Relaxed structures from a DFT study of Be on Al's site next to S on N's site in AlN (P63mc)

They can include metastable forms and reference structures, such as a clean host or a free molecule. Learned potentials proposed many of the starting structures, and made any amorphous part.

A periodic cell (Al149BeN149S, charge +1, net moment 1 μB), relaxed in HSE06:
300
Lattice="15.5237 0 0 -7.7618 13.4439 0 0 0 14.9044" pbc="T T T"
Al 0.046 1.791 0.002
Al 3.104 1.79 -0.001
Al 6.162 1.791 0.002
Al -1.528 4.519 0.001
Al 1.557 4.481 -0.001
Al 4.651 4.481 -0.001
Al 7.737 4.519 0.001
Al 10.866 4.491 0.011
Al 9.09 1.914 0.101
Al 12.642 1.914 0.101
N 0.005 1.794 1.9
N 3.104 1.793 1.896
N 6.204 1.794 1.9
N 9.279 1.83 1.95
N 12.453 1.83 1.95
N -1.546 4.492 1.899
N 1.554 4.481 1.897
N 4.655 4.481 1.897
N 7.755 4.492 1.899
N 10.866 4.485 1.909
N -3.104 7.174 1.896
N 0.002 7.17 1.895
N 3.104 7.167 1.896
N 6.206 7.17 1.895
N 9.312 7.174 1.896
N -4.658 9.86 1.895
N -1.551 9.86 1.894
N 1.55 9.851 1.894
N 4.658 9.851 1.894
N 7.759 9.86 1.894
N -6.209 12.55 1.893
N -3.106 12.55 1.893
N 0 12.554 1.893
N 6.209 12.554 1.893
N 3.104 12.562 2.122
Al 1.558 0.895 2.487
Al 4.65 0.895 2.487
Al 7.738 0.892 2.517
Al 13.994 0.892 2.517
Al 10.866 0.973 2.503
Al 0.005 3.589 2.488
Al 3.104 3.585 2.485
Al 6.204 3.589 2.488
Al 9.303 3.627 2.522
Al 12.429 3.627 2.522
Al -1.549 6.285 2.488
Al 1.553 6.273 2.484
Al 4.656 6.273 2.484
Al 7.758 6.285 2.488
Al 10.866 6.288 2.487
Al -3.106 8.967 2.482
Al -0.005 8.956 2.483
Al 3.104 8.956 2.484
Al 6.214 8.956 2.483
Al 9.314 8.967 2.482
Al 1.501 11.621 2.493
Al 4.707 11.621 2.493
Al -4.658 11.652 2.481
Al -1.561 11.651 2.477
Al 7.769 11.651 2.477
N 1.553 0.896 4.382
N 4.656 0.896 4.382
N 7.757 0.897 4.401
N 10.866 0.913 4.395
N 13.975 0.897 4.401
N -0.001 3.587 4.383
N 3.104 3.585 4.382
N 6.209 3.587 4.383
N 9.312 3.599 4.406
N 12.42 3.599 4.406
N -1.552 6.279 4.383
N 1.551 6.274 4.38
N 4.657 6.274 4.38
N 7.761 6.279 4.383
N 10.866 6.281 4.383
N -3.105 8.966 4.379
N -0.001 8.964 4.379
N 3.104 8.961 4.378
N 6.209 8.964 4.379
N 9.313 8.966 4.379
N -4.658 11.653 4.378
N -1.553 11.653 4.375
N 1.55 11.653 4.387
N 4.658 11.653 4.387
N 7.761 11.653 4.375
Al 0.009 1.798 4.976
Al 3.104 1.794 4.97
Al 6.199 1.798 4.976
Al 9.305 1.804 4.984
Al 12.427 1.804 4.984
Al -1.544 4.492 4.979
Al 1.554 4.483 4.969
Al 4.654 4.483 4.969
Al 7.752 4.492 4.979
Al 10.866 4.498 4.985
Al -3.104 7.176 4.97
Al 0.001 7.172 4.969
Al 3.104 7.167 4.967
Al 6.207 7.172 4.969
Al 9.313 7.176 4.97
Al 1.552 9.85 4.968
Al 4.656 9.85 4.968
Al -4.658 9.861 4.967
Al -1.554 9.86 4.966
Al 7.762 9.86 4.966
Al -6.208 12.547 4.967
Al -3.107 12.547 4.967
Al -0.01 12.547 4.975
Al 6.219 12.548 4.975
Al 3.104 12.555 4.971
N 0.004 1.795 6.868
N 3.104 1.793 6.866
N 6.204 1.795 6.868
N 9.313 1.795 6.882
N 12.419 1.795 6.882
N -1.547 4.486 6.87
N 1.553 4.482 6.865
N 4.656 4.482 6.865
N 7.756 4.486 6.871
N 10.866 4.489 6.874
N -3.105 7.172 6.867
N 0 7.171 6.864
N 3.104 7.169 6.862
N 6.208 7.171 6.864
N 9.313 7.172 6.867
N -4.658 9.86 6.864
N -1.553 9.86 6.863
N 1.552 9.855 6.86
N 4.656 9.855 6.86
N 7.762 9.86 6.863
N -6.21 12.547 6.865
N -3.105 12.547 6.865
N -0.004 12.546 6.865
N 6.213 12.546 6.864
N 3.104 12.551 6.871
Al 7.751 0.894 7.446
Al 13.981 0.894 7.446
Al 9.311 3.598 7.449
Al 12.421 3.598 7.449
Al -0.003 8.961 7.449
Al 3.104 8.958 7.447
Al 6.212 8.961 7.449
Al 1.545 11.645 7.44
Al 4.664 11.645 7.44
Al 1.555 0.895 7.453
Al 4.653 0.895 7.453
Al 10.866 0.898 7.46
Al 0.003 3.588 7.455
Al 3.104 3.585 7.452
Al 6.205 3.588 7.455
Al -1.552 6.279 7.454
Al 1.552 6.273 7.45
Al 4.656 6.273 7.45
Al 7.76 6.279 7.454
Al 10.866 6.282 7.457
Al -3.106 8.965 7.452
Al 9.314 8.965 7.452
Al -1.557 11.649 7.454
Al 7.766 11.649 7.453
Al -4.658 11.651 7.452
N 1.554 0.893 9.349
N 4.654 0.893 9.35
N 7.75 0.89 9.341
N 13.982 0.89 9.341
N 3.104 3.584 9.349
N 9.311 3.597 9.343
N 12.421 3.597 9.343
N 1.551 6.272 9.347
N 4.657 6.272 9.347
N -3.106 8.963 9.349
N -0.004 8.959 9.345
N 3.104 8.958 9.343
N 6.212 8.959 9.345
N 9.314 8.963 9.349
N 1.54 11.639 9.332
N 4.668 11.639 9.332
N -4.658 11.651 9.349
N 10.866 0.894 9.38
N 0 3.585 9.351
N 6.208 3.585 9.351
N -1.553 6.277 9.351
N 7.762 6.277 9.351
N 10.866 6.277 9.354
N -1.554 11.65 9.351
N 7.763 11.65 9.351
Al 0.008 1.792 9.933
Al 3.104 1.792 9.933
Al 6.2 1.792 9.933
Al 9.283 1.809 9.893
Al 12.449 1.809 9.893
Al -1.547 4.488 9.934
Al 1.554 4.481 9.935
Al 4.655 4.481 9.935
Al 7.756 4.488 9.934
Al 10.866 4.487 9.934
Al -3.105 7.173 9.936
Al 0.001 7.169 9.933
Al 3.104 7.165 9.931
Al 6.208 7.169 9.933
Al 9.313 7.173 9.936
Al 1.549 9.847 9.926
Al 4.66 9.847 9.926
Al -4.658 9.859 9.935
Al -1.554 9.857 9.935
Al 7.762 9.857 9.935
Al -6.209 12.545 9.936
Al -3.107 12.545 9.936
Al -0.003 12.543 9.93
Al 3.104 12.506 9.88
Al 6.212 12.543 9.93
N 0.003 1.792 11.831
N 3.104 1.791 11.83
N 6.205 1.792 11.831
N 9.292 1.803 11.795
N 12.441 1.803 11.795
N -1.55 4.482 11.834
N 1.553 4.478 11.833
N 4.656 4.478 11.833
N 7.759 4.482 11.834
N 10.866 4.477 11.839
N -3.106 7.17 11.835
N 0.001 7.166 11.83
N 3.104 7.161 11.828
N 6.207 7.166 11.83
N 9.314 7.17 11.835
N 1.552 9.845 11.823
N 4.657 9.845 11.823
N -4.658 9.858 11.832
N -1.551 9.858 11.833
N 7.76 9.858 11.833
N -6.212 12.544 11.835
N -3.103 12.544 11.835
N 0.007 12.547 11.836
N 3.104 12.504 11.772
N 6.202 12.547 11.836
Al 10.866 0.882 12.102
Al 1.557 0.893 12.414
Al 4.652 0.893 12.414
Al 7.751 0.897 12.411
Al 13.981 0.897 12.411
Al 0.003 3.585 12.417
Al 3.104 3.582 12.417
Al 6.205 3.585 12.417
Al 9.308 3.59 12.412
Al 12.424 3.59 12.412
Al -1.551 6.278 12.414
Al 1.552 6.27 12.416
Al 4.656 6.27 12.416
Al 7.76 6.278 12.414
Al 10.866 6.276 12.42
Al 3.104 8.949 12.412
Al -3.106 8.964 12.418
Al -0.002 8.956 12.415
Al 6.211 8.956 12.415
Al 9.314 8.964 12.418
Al -4.658 11.649 12.418
Al -1.551 11.648 12.42
Al 1.55 11.629 12.4
Al 4.659 11.629 12.4
Al 7.76 11.648 12.42
N 1.567 0.889 14.312
N 4.642 0.889 14.312
N 7.714 0.899 14.316
N 14.019 0.899 14.316
N 0.002 3.584 14.32
N 3.104 3.581 14.317
N 6.207 3.584 14.32
N 9.294 3.615 14.32
N 12.439 3.615 14.32
N -1.55 6.289 14.313
N 1.55 6.268 14.315
N 4.658 6.268 14.315
N 7.758 6.289 14.313
N 10.866 6.275 14.32
N 3.104 8.94 14.312
N -3.105 8.967 14.316
N -0.002 8.956 14.313
N 6.211 8.956 14.313
N 9.313 8.967 14.316
N -4.658 11.649 14.316
N 1.591 11.608 14.314
N 4.618 11.608 14.314
N -1.534 11.653 14.319
N 7.743 11.653 14.319
S 10.866 0.74 14.393
Be 3.104 12.153 14.575
Al -3.105 7.178 14.903
Al 0.004 7.172 14.902
Al 3.104 7.156 14.902
Al 6.205 7.172 14.902
Al 9.313 7.178 14.902
Al 1.554 9.828 14.899
Al 4.655 9.828 14.899
Al -4.658 9.86 14.902
Al -1.55 9.858 14.9
Al 7.758 9.858 14.9
Al -6.214 12.542 14.899
Al -3.101 12.542 14.899
Al 0.035 12.54 14.897
Al 6.174 12.54 14.897

A periodic cell (Al149BeN149S), relaxed in HSE06:
300
Lattice="15.5237 0 0 -7.7618 13.4439 0 0 0 14.9044" pbc="T T T"
Al 0.04 1.791 0.002
Al 3.104 1.791 0.001
Al 6.168 1.791 0.002
Al -1.529 4.518 0.001
Al 1.557 4.483 0.001
Al 4.652 4.483 0.001
Al 7.738 4.518 0.001
Al 10.866 4.489 0.005
Al 0.006 7.178 0
Al 3.104 7.164 0.002
Al 6.202 7.178 0
Al -4.658 9.861 0
Al 1.558 9.853 0.004
Al 4.651 9.853 0.004
Al 0.047 12.537 0.005
Al 6.162 12.537 0.005
Al 9.111 1.906 0.086
Al 12.621 1.906 0.086
Be 3.104 12.224 0.139
N 0.006 1.793 1.9
N 3.104 1.792 1.898
N 6.203 1.793 1.9
N 9.288 1.809 1.936
N 12.445 1.809 1.936
N -1.551 4.485 1.9
N 1.553 4.479 1.898
N 4.656 4.479 1.898
N 7.76 4.485 1.9
N 10.866 4.481 1.903
N -3.105 7.171 1.897
N 0 7.166 1.898
N 3.104 7.161 1.899
N 6.209 7.166 1.898
N 9.313 7.171 1.897
N 1.549 9.842 1.905
N 4.659 9.842 1.905
N -4.658 9.859 1.898
N -1.553 9.857 1.897
N 7.761 9.857 1.897
N -6.21 12.547 1.897
N -3.105 12.547 1.897
N 0.001 12.55 1.905
N 3.104 12.505 1.879
N 6.208 12.55 1.906
Al 10.866 0.857 2.442
Al 1.556 0.892 2.487
Al 4.652 0.892 2.487
Al 7.744 0.886 2.508
Al 13.988 0.886 2.508
Al 0.002 3.586 2.486
Al 3.104 3.584 2.485
Al 6.206 3.586 2.486
Al 9.311 3.602 2.512
Al 12.421 3.602 2.512
Al -1.551 6.279 2.487
Al 1.552 6.272 2.485
Al 4.656 6.272 2.485
Al 7.76 6.279 2.487
Al 10.866 6.28 2.484
Al -3.105 8.965 2.483
Al -0.001 8.96 2.485
Al 3.104 8.956 2.484
Al 6.209 8.96 2.485
Al 9.313 8.965 2.483
Al -1.551 11.65 2.479
Al 1.563 11.644 2.47
Al 4.646 11.644 2.47
Al 7.759 11.65 2.479
Al -4.658 11.651 2.482
N 1.553 0.895 4.383
N 4.655 0.895 4.383
N 7.756 0.895 4.396
N 10.866 0.892 4.36
N 13.977 0.895 4.396
N 0 3.585 4.383
N 3.104 3.584 4.383
N 6.208 3.585 4.383
N 9.314 3.591 4.399
N 12.419 3.591 4.399
N -1.554 6.275 4.383
N 1.551 6.272 4.383
N 4.657 6.272 4.383
N 7.762 6.275 4.383
N 10.866 6.277 4.381
N -3.106 8.963 4.382
N -0.005 8.959 4.382
N 3.104 8.956 4.381
N 6.213 8.959 4.382
N 9.315 8.963 4.382
N -1.557 11.649 4.378
N 1.548 11.646 4.381
N 4.66 11.646 4.381
N 7.765 11.649 4.378
N -4.658 11.651 4.381
Al 0.005 1.794 4.972
Al 3.104 1.792 4.97
Al 6.204 1.794 4.972
Al 9.318 1.788 4.962
Al 12.414 1.788 4.961
Al -1.547 4.485 4.972
Al 1.553 4.481 4.969
Al 4.655 4.481 4.969
Al 7.756 4.485 4.973
Al 10.866 4.49 4.975
Al -3.105 7.173 4.969
Al 0 7.17 4.969
Al 3.104 7.168 4.968
Al 6.208 7.17 4.969
Al 9.313 7.173 4.969
Al -4.658 9.859 4.968
Al -1.553 9.858 4.967
Al 1.552 9.854 4.959
Al 4.657 9.854 4.959
Al 7.762 9.858 4.967
Al -6.21 12.545 4.968
Al -3.105 12.545 4.968
Al -0.002 12.539 4.962
Al 3.104 12.543 4.952
Al 6.211 12.539 4.962
N 0.004 1.795 6.866
N 3.104 1.792 6.867
N 6.204 1.795 6.866
N 9.315 1.792 6.867
N 12.417 1.792 6.867
N -1.548 4.485 6.866
N 1.553 4.481 6.866
N 4.655 4.481 6.866
N 7.756 4.485 6.866
N 10.866 4.489 6.866
N -3.105 7.172 6.867
N 0 7.17 6.866
N 3.104 7.168 6.866
N 6.208 7.17 6.866
N 9.313 7.172 6.867
N -4.658 9.859 6.866
N -1.553 9.859 6.866
N 1.552 9.852 6.856
N 4.657 9.852 6.856
N 7.762 9.859 6.866
N -6.21 12.547 6.867
N -3.106 12.547 6.867
N -0.006 12.544 6.856
N 3.104 12.548 6.861
N 6.214 12.544 6.856
Al 7.754 0.89 7.436
Al 10.866 0.893 7.448
Al 13.978 0.89 7.436
Al 9.312 3.593 7.438
Al 12.42 3.593 7.438
Al 3.104 8.962 7.448
Al 1.546 11.644 7.43
Al 4.663 11.644 7.43
Al 1.554 0.894 7.452
Al 4.655 0.894 7.452
Al 0.002 3.586 7.452
Al 3.104 3.585 7.452
Al 6.206 3.586 7.452
Al -1.551 6.278 7.453
Al 1.552 6.274 7.452
Al 4.656 6.274 7.452
Al 7.76 6.278 7.453
Al 10.866 6.28 7.455
Al -3.105 8.965 7.453
Al 0.001 8.963 7.451
Al 6.208 8.963 7.451
Al 9.313 8.965 7.453
Al -4.658 11.651 7.454
Al -1.553 11.65 7.453
Al 7.762 11.65 7.453
N 1.555 0.894 9.349
N 4.654 0.894 9.349
N 7.749 0.889 9.332
N 13.983 0.889 9.332
N 0 3.586 9.349
N 3.104 3.585 9.349
N 6.208 3.586 9.349
N 9.311 3.601 9.332
N 12.421 3.601 9.332
N -1.552 6.279 9.35
N 1.552 6.274 9.349
N 4.656 6.274 9.349
N 0 8.963 9.349
N 3.104 8.964 9.347
N 6.209 8.963 9.349
N 1.54 11.641 9.321
N 4.668 11.641 9.321
N 10.866 0.898 9.368
N 7.76 6.279 9.35
N 10.866 6.279 9.352
N -3.105 8.965 9.351
N 9.313 8.965 9.351
N -4.658 11.652 9.352
N -1.551 11.652 9.352
N 7.76 11.652 9.352
Al 0.005 1.792 9.931
Al 3.104 1.793 9.934
Al 6.204 1.792 9.931
Al 9.282 1.811 9.882
Al 12.45 1.811 9.882
Al -1.548 4.489 9.931
Al 1.553 4.483 9.935
Al 4.655 4.483 9.935
Al 7.757 4.489 9.931
Al 10.866 4.486 9.928
Al -3.104 7.175 9.937
Al 0.002 7.174 9.935
Al 3.104 7.172 9.935
Al 6.206 7.174 9.935
Al 9.313 7.175 9.937
Al -4.658 9.86 9.937
Al -1.551 9.86 9.938
Al 1.551 9.859 9.938
Al 4.657 9.859 9.938
Al 7.759 9.86 9.938
Al -6.211 12.546 9.938
Al -3.104 12.546 9.938
Al 0.006 12.543 9.938
Al 3.104 12.506 9.878
Al 6.203 12.543 9.938
N 0.003 1.794 11.829
N 3.104 1.793 11.831
N 6.205 1.794 11.829
N 9.285 1.813 11.774
N 12.447 1.813 11.774
N -1.549 4.488 11.83
N 1.553 4.482 11.833
N 4.655 4.482 11.833
N 7.757 4.488 11.83
N 10.866 4.48 11.833
N -3.105 7.173 11.835
N 0.003 7.173 11.832
N 3.104 7.169 11.831
N 6.206 7.173 11.832
N 9.314 7.173 11.835
N -4.658 9.86 11.834
N -1.55 9.861 11.835
N 1.555 9.862 11.835
N 4.653 9.862 11.835
N 7.758 9.861 11.835
N -6.214 12.546 11.836
N -3.101 12.546 11.836
N 0.017 12.548 11.843
N 3.104 12.513 11.754
N 6.191 12.548 11.842
Al 10.866 0.889 12.085
Al 1.554 0.895 12.416
Al 4.654 0.895 12.416
Al 7.757 0.897 12.413
Al 13.975 0.897 12.413
Al 0.002 3.586 12.417
Al 3.104 3.585 12.418
Al 6.206 3.586 12.417
Al 9.308 3.591 12.408
Al 12.425 3.591 12.408
Al -1.549 6.282 12.416
Al 1.553 6.276 12.419
Al 4.655 6.276 12.419
Al 7.757 6.282 12.416
Al 10.866 6.278 12.42
Al -3.103 8.968 12.421
Al 0.005 8.967 12.422
Al 3.104 8.962 12.424
Al 6.203 8.967 12.422
Al 9.312 8.968 12.421
Al -4.658 11.652 12.421
Al -1.541 11.654 12.426
Al 7.75 11.654 12.426
Al 1.579 11.652 12.463
Al 4.629 11.652 12.463
S 10.866 0.762 14.318
N 1.567 0.892 14.313
N 4.642 0.892 14.313
N 7.713 0.903 14.315
N 14.019 0.903 14.315
N 0.004 3.587 14.319
N 3.104 3.583 14.318
N 6.205 3.587 14.319
N 9.289 3.622 14.314
N 12.443 3.622 14.314
N -1.547 6.291 14.314
N 1.551 6.27 14.317
N 4.657 6.27 14.317
N 7.756 6.291 14.314
N 10.866 6.277 14.319
N 3.104 8.943 14.32
N -3.104 8.968 14.318
N 0 8.96 14.318
N 6.208 8.959 14.318
N 9.313 8.968 14.318
N -4.658 11.652 14.319
N -1.536 11.657 14.323
N 7.745 11.657 14.323
N 1.598 11.629 14.354
N 4.611 11.629 14.354
Al -3.104 7.178 14.903
Al 9.312 7.178 14.903
Al -1.546 9.863 14.903
Al 7.754 9.862 14.903
Al -6.217 12.543 14.902
Al -3.099 12.543 14.902

A periodic cell (Al149BeN149S, charge +1, net moment 1 μB), relaxed in DD-r2SCAN (23.6% exact exchange):
300
Lattice="15.468 0 0 -7.734 13.3956 0 0 0 14.8518" pbc="T T T"
Al 0.045 1.784 0.002
Al 3.092 1.783 -0.001
Al 6.139 1.784 0.002
Al -1.523 4.502 0.001
Al 1.551 4.464 0
Al 4.634 4.464 0
Al 7.708 4.502 0.001
Al 10.826 4.474 0.011
Al -3.095 7.151 -0.001
Al 9.279 7.151 -0.001
Al 9.057 1.906 0.101
Al 12.596 1.906 0.101
N 0.004 1.787 1.894
N 3.092 1.786 1.89
N 6.181 1.787 1.894
N 9.244 1.823 1.943
N 12.408 1.823 1.943
N -1.541 4.476 1.893
N 1.547 4.464 1.89
N 4.637 4.464 1.89
N 7.726 4.476 1.893
N 10.826 4.469 1.903
N -3.093 7.147 1.89
N 0.002 7.143 1.888
N 3.092 7.141 1.889
N 6.183 7.143 1.888
N 9.278 7.147 1.89
N -4.642 9.824 1.889
N -1.546 9.824 1.888
N 1.544 9.816 1.888
N 4.641 9.816 1.888
N 7.73 9.824 1.888
N -6.188 12.504 1.887
N -3.096 12.504 1.887
N -0.001 12.508 1.886
N 6.185 12.508 1.886
N 3.092 12.517 2.123
Al 1.552 0.891 2.479
Al 4.633 0.891 2.479
Al 7.709 0.888 2.509
Al 13.943 0.888 2.509
Al 10.826 0.974 2.498
Al 0.004 3.576 2.48
Al 3.092 3.571 2.477
Al 6.18 3.576 2.48
Al 9.268 3.613 2.514
Al 12.384 3.613 2.514
Al 1.547 6.249 2.476
Al 4.638 6.249 2.476
Al -1.545 6.262 2.479
Al 7.729 6.262 2.479
Al 10.826 6.265 2.478
Al -3.095 8.934 2.474
Al -0.006 8.923 2.475
Al 3.092 8.923 2.476
Al 6.191 8.923 2.475
Al 9.28 8.934 2.474
Al -4.642 11.609 2.472
Al -1.556 11.608 2.468
Al 1.492 11.578 2.488
Al 4.692 11.578 2.488
Al 7.741 11.608 2.468
N 1.547 0.893 4.367
N 4.638 0.893 4.367
N 7.728 0.893 4.386
N 10.826 0.91 4.381
N 13.924 0.893 4.386
N -0.001 3.574 4.368
N 3.092 3.571 4.366
N 6.186 3.574 4.368
N 9.278 3.585 4.391
N 12.375 3.585 4.391
N -1.547 6.256 4.368
N 1.545 6.251 4.365
N 4.639 6.251 4.365
N 7.732 6.256 4.368
N 10.826 6.258 4.368
N -3.095 8.933 4.364
N -0.001 8.931 4.364
N 3.092 8.929 4.363
N 6.186 8.931 4.364
N 9.279 8.933 4.364
N -4.642 11.61 4.363
N -1.548 11.611 4.36
N 1.544 11.61 4.373
N 4.641 11.61 4.373
N 7.732 11.611 4.36
Al 3.092 7.141 4.95
Al -4.642 9.825 4.95
Al -1.549 9.824 4.949
Al 7.734 9.824 4.949
Al 0.008 1.79 4.959
Al 3.092 1.786 4.953
Al 6.176 1.79 4.959
Al 9.271 1.796 4.968
Al 12.381 1.796 4.968
Al -1.539 4.475 4.962
Al 1.548 4.466 4.952
Al 4.637 4.466 4.952
Al 7.723 4.475 4.962
Al 10.826 4.481 4.967
Al -3.094 7.15 4.953
Al 0 7.145 4.952
Al 6.184 7.145 4.952
Al 9.279 7.15 4.953
Al 1.546 9.814 4.952
Al 4.639 9.814 4.952
Al -6.187 12.502 4.95
Al -3.097 12.502 4.95
Al -0.011 12.501 4.959
Al 3.092 12.509 4.956
Al 6.195 12.501 4.959
N 0.003 1.788 6.844
N 3.092 1.785 6.842
N 6.181 1.788 6.844
N -1.543 4.469 6.847
N 1.547 4.465 6.841
N 4.638 4.465 6.841
N 7.727 4.469 6.846
N 10.826 4.472 6.85
N -3.094 7.146 6.843
N 0 7.144 6.84
N 3.092 7.142 6.838
N 6.185 7.144 6.84
N 9.279 7.146 6.843
N -4.642 9.824 6.84
N -1.548 9.824 6.839
N 1.545 9.819 6.837
N 4.639 9.819 6.837
N 7.733 9.824 6.839
N -6.188 12.502 6.84
N -3.095 12.502 6.84
N -0.005 12.5 6.841
N 3.092 12.505 6.849
N 6.19 12.5 6.841
N 9.279 1.788 6.858
N 12.374 1.788 6.858
Al 1.549 0.891 7.427
Al 4.636 0.891 7.427
Al 7.722 0.89 7.42
Al 10.826 0.895 7.435
Al 13.93 0.89 7.42
Al 0.003 3.574 7.429
Al 3.092 3.572 7.426
Al 6.182 3.574 7.429
Al 9.277 3.584 7.423
Al 12.376 3.584 7.423
Al -1.547 6.256 7.428
Al 1.546 6.25 7.424
Al 4.639 6.25 7.424
Al 7.731 6.256 7.428
Al 10.826 6.259 7.431
Al -3.095 8.932 7.426
Al -0.004 8.928 7.423
Al 3.092 8.925 7.421
Al 6.189 8.928 7.423
Al 9.28 8.932 7.426
Al -4.642 11.608 7.426
Al -1.553 11.606 7.427
Al 1.538 11.602 7.415
Al 4.647 11.602 7.415
Al 7.737 11.606 7.427
N 1.548 0.889 9.317
N 4.636 0.889 9.317
N 7.721 0.887 9.308
N 10.826 0.89 9.348
N 13.932 0.887 9.308
N -0.001 3.571 9.319
N 3.092 3.57 9.316
N 6.185 3.571 9.319
N 9.277 3.584 9.311
N 12.375 3.584 9.311
N 1.545 6.248 9.315
N 4.64 6.248 9.315
N -1.548 6.253 9.318
N 7.733 6.253 9.318
N 10.826 6.253 9.322
N -3.095 8.93 9.316
N -0.005 8.926 9.312
N 3.092 8.925 9.31
N 6.19 8.926 9.312
N 9.28 8.93 9.316
N -4.642 11.608 9.317
N -1.55 11.607 9.318
N 1.534 11.596 9.3
N 4.651 11.596 9.3
N 7.734 11.607 9.318
Al 3.092 12.46 9.846
Al 0.007 1.785 9.898
Al 3.092 1.785 9.898
Al 6.177 1.785 9.898
Al 9.249 1.802 9.859
Al 12.404 1.802 9.859
Al -1.543 4.471 9.9
Al 1.547 4.464 9.9
Al 4.637 4.464 9.9
Al 7.727 4.471 9.9
Al 10.826 4.47 9.9
Al -3.095 7.146 9.902
Al 0 7.142 9.898
Al 3.092 7.138 9.897
Al 6.185 7.142 9.898
Al 9.279 7.146 9.902
Al -4.642 9.822 9.9
Al -1.549 9.82 9.9
Al 1.542 9.81 9.89
Al 4.642 9.81 9.89
Al 7.734 9.82 9.9
Al -6.187 12.499 9.901
Al -3.097 12.499 9.901
Al -0.005 12.497 9.895
Al 6.19 12.497 9.895
N 3.092 12.458 11.731
N 0.003 1.785 11.79
N 3.092 1.784 11.788
N 6.182 1.785 11.79
N 9.257 1.796 11.753
N 12.395 1.796 11.753
N -1.546 4.465 11.793
N 1.546 4.461 11.791
N 4.638 4.461 11.791
N 7.73 4.465 11.793
N 10.826 4.459 11.798
N -3.096 7.143 11.793
N 0 7.139 11.788
N 3.092 7.134 11.787
N 6.184 7.139 11.788
N 9.28 7.143 11.793
N -4.642 9.822 11.791
N -1.546 9.821 11.791
N 1.545 9.807 11.78
N 4.64 9.807 11.78
N 7.731 9.821 11.792
N -6.19 12.499 11.793
N -3.093 12.499 11.793
N 0.005 12.501 11.793
N 6.18 12.501 11.793
Al 10.826 0.878 12.059
Al 1.55 0.889 12.371
Al 4.634 0.889 12.371
Al 7.722 0.893 12.368
Al 13.93 0.893 12.368
Al 0.002 3.571 12.374
Al 3.092 3.569 12.374
Al 6.182 3.571 12.374
Al 9.274 3.576 12.369
Al 12.378 3.576 12.369
Al 1.546 6.246 12.373
Al 4.639 6.246 12.373
Al -1.547 6.254 12.371
Al 7.731 6.254 12.371
Al 10.826 6.253 12.377
Al -3.095 8.93 12.375
Al -0.003 8.922 12.372
Al 3.092 8.915 12.368
Al 6.188 8.922 12.372
Al 9.28 8.93 12.375
Al -4.642 11.606 12.375
Al -1.547 11.605 12.377
Al 1.541 11.585 12.353
Al 4.644 11.585 12.353
Al 7.732 11.605 12.377
S 10.826 0.739 14.34
N 1.56 0.886 14.262
N 4.624 0.886 14.262
N 7.685 0.896 14.266
N 13.967 0.896 14.266
N 0.001 3.571 14.27
N 3.092 3.567 14.266
N 6.183 3.571 14.27
N 9.259 3.601 14.271
N 12.394 3.601 14.271
N 1.544 6.245 14.265
N 4.64 6.245 14.265
N -1.545 6.266 14.263
N 7.729 6.266 14.263
N 10.826 6.251 14.27
N -3.095 8.934 14.266
N -0.003 8.923 14.263
N 3.092 8.907 14.262
N 6.188 8.923 14.263
N 9.279 8.934 14.266
N -4.642 11.607 14.266
N -1.53 11.611 14.268
N 1.581 11.564 14.259
N 4.603 11.564 14.259
N 7.714 11.611 14.268
Be 3.092 12.106 14.503
Al 0.003 7.145 14.849
Al 3.092 7.129 14.85
Al 6.182 7.145 14.849
Al -4.642 9.824 14.85
Al -1.545 9.822 14.847
Al 1.547 9.791 14.847
Al 4.637 9.792 14.847
Al 7.73 9.822 14.847
Al -6.192 12.497 14.847
Al -3.091 12.497 14.847
Al 0.033 12.494 14.844
Al 6.151 12.494 14.844
